{"formula": "SnZrMg2O6", "sg": "R3, rhombohedral", "xc": "r2SCAN", "static dielectric constant κ": 14.1}
{"formula": "AuNa2As", "sg": "Cmcm, orthorhombic", "xc": "r2SCAN", "static dielectric constant κ": 20.9}
{"formula": "Mg4Se3S", "sg": "R3m, rhombohedral", "xc": "r2SCAN and r2SCAN+rVV10", "static dielectric constant κ": 6.5}
{"formula": "Ba3SrMg2Te2O12", "sg": "R3m", "xc": "r2SCAN", "static dielectric constant κ": 15.7}
{"formula": "SrFe3(CO3)4", "sg": "R3", "xc": "r2SCAN+U and HSE06", "static dielectric constant κ": 10.1}
{"formula": "CaGe4O9", "sg": "C2, monoclinic", "xc": "r2SCAN", "static dielectric constant κ": 11.6}
{"formula": "TiBi2O5", "sg": "Cmc21, orthorhombic", "xc": "r2SCAN", "static dielectric constant κ": 33.3}
{"formula": "Zn2InSbO6", "sg": "R3", "xc": "r2SCAN", "static dielectric constant κ": 15.6}
{"formula": "In2S3", "sg": "I41md", "xc": "r2SCAN and r2SCAN+rVV10", "static dielectric constant κ": 7.4, "expt.": "In2S3 (β, I41/amd): static permittivity = 13.5 (300 K, n-type)"}
{"formula": "dibismuth tetroxide (BiO2)", "sg": "Pmc21, orthorhombic", "xc": "r2SCAN", "static dielectric constant κ": 16.2}
{"formula": "BaB2S6", "sg": "Cmce", "xc": "r2SCAN", "static dielectric constant κ": 10.1}
{"formula": "TlPd3O4", "sg": "Fm-3m", "xc": "r2SCAN", "static dielectric constant κ": 28.4}
{"formula": "Zn2B2O5", "sg": "P-1, triclinic", "xc": "r2SCAN", "static dielectric constant κ": 11.3}
{"formula": "GaNiBi2O6", "sg": "R3, rhombohedral", "xc": "r2SCAN+U and HSE06", "static dielectric constant κ": 30.2}
{"formula": "monoclinic sodium azide", "xc": "r2SCAN", "static dielectric constant κ": 4.6, "expt.": "NaN3 (R-3m): static permittivity = 6.4"}
{"formula": "Li2O", "sg": "Pnma", "xc": "r2SCAN", "static dielectric constant κ": 13.1, "expt.": "Li2O (Fm-3m): static permittivity = 8.1 (single crystal, 298 K)"}